Within PET-OMAD-S (machine-learned potential), Pt4Tl2P3I3 (space group P3m1) is found to have a B<sub>0</sub> of 44 GPa.